Computed values

[HSE] Cs2CuAgPo2 (P-4m2, tetragonal): calculated band gap Eg = 1.0 eV
[DFT-LDA] Sr2AuBiO6 (C2/m, monoclinic): volume = 15 A^3/atom
[DFT-LDA] Al3BP3N (Pmm2, orthorhombic) (remark: doubtful): effective mass of electrons = 0.59 m_e
[r²SCAN] MgHfCu2 (P4/mmm): heat of formation = -0.1 eV/atom
[r²SCAN] Rb2HfBr4I2 (C2/m, monoclinic): static εr = 7
[rVV10] CaBi2O4 (C2/m, monoclinic): heat of formation = -1.9 eV/atom
[WC] Ta3In (P4/mmm, tetragonal), (100) in-plane biaxial strain of +2.4%: density of electronic states g(E) within roughly 0.2 eV on either side of the Fermi level = 0.575 states/eV per atom, average electron speed at the Fermi level = 3.521 10⁵ m/s, E(ε) − E(0) = 13.82 meV atom⁻¹, average of the two in-plane principal stresses (tension taken as positive) = 4.859 GPa
[r²SCAN] Sr3Ca3SnS8 (R-3m, rhombohedral), ε_[11-20] = +3%, uniaxial: volume = 27 A^3/atom
[HSE06+D3] F (fluorine) (R-3m, rhombohedral), at 2 GPa (remark: doubtful: two programs disagree under rVV10): calculated smallest direct gap = 5.742 eV
[PET-OMat-S (machine-learned potential)] BaCu2InS4 (I222, orthorhombic): heat of formation = -0.8 eV/atom
[GGA-PBEsol] Ca4BiS2I (I4/mmm, tetragonal): calculated band gap Eg = 0.9 eV
[GGA-PBEsol] Ta5Ru (Cmmm, orthorhombic), ε_[100] = +3%, uniaxial: volume = 17 A^3/atom
[HSE] ordered Ca2NCl0.5I0.5 (P-6m2, hexagonal), ε_[11-20] = -3%, uniaxial: calculated band gap Eg = 3.2 eV
[SOGGA] Sn4PbGeS2Te4 (Cm, monoclinic): volume = 28 A^3/atom
[r²SCAN] Ga4NP2Sb (P3m1, trigonal), ε_[1-100] = -2%, uniaxial: unit-cell parameter a = 3.757 Å, c = 12.71 Å, crystallographic density Dx = 5.026 g cm⁻³, avg. NN distance rNN = 2.229 Å, smallest first-neighbour distance of nitrogen = 1.947 Å, longest N bond length in the first coordination shell = 1.947 Å
[rev-vdW-DF2] 3R-WS2 (R3m), -1.2% biaxial strain in the (0001) plane: strain perpendicular to the (0001) plane = 0.719 %
[GGA-PBEsol] CdSnF6 (Fm-3m, cubic), at 16 GPa (remark: without LO-TO splitting): highest optical phonon frequency at Γ = 768 cm^-1
[GGA-PBEsol] Ca2MgSe3 (Cc, monoclinic): VRH shear modulus G = 5.96 GPa, VRH Young's modulus = 16.97 GPa, highest zone-center phonon frequency of the computed cell = 268.7 cm^-1, energy relative to the composition-weighted average of MgSe and CaSe in their F-43m forms = 14.15 meV atom⁻¹, Poisson's ratio from the Hill-averaged bulk and shear moduli = 0.424, isotropic aggregate VP = 3.882 km/s
[HSE] TiNi2Pt2 (C2/m): calculated band gap Eg = 0.0 eV
[GGA-PBEsol] K2AlTlI6 (R3, rhombohedral): incompressibility = 13 GPa
[r²SCAN] RbN3 (P4/mmm): harmonic mean of the directional hole effective masses = 2.182 m_e
[HSE] ordered TiMo0.5W0.5Ge2Si2 (C222, orthorhombic): density of electronic states g(E) within roughly 0.4 eV on either side of the Fermi level = 0.231 states/eV per atom, VRH shear modulus G = 117.6 GPa, VRH Young's modulus = 284.1 GPa, highest zone-center phonon frequency of the computed cell = 412.1 cm^-1, energy relative to the composition-weighted average of TiWGe2Si2 and TiMoGe2Si2 in their F222 forms = -0.154 meV atom⁻¹, Poisson's ratio from the Hill-averaged bulk and shear moduli = 0.208
[HSE] Ir5Pt3 (P4/mmm, tetragonal), at 5 GPa: calculated band gap Eg = 0.0 eV
[GW (G0W0@r2SCAN)] PbCd2Se3 (P3m1, trigonal): calculated band gap Eg = 1.7 eV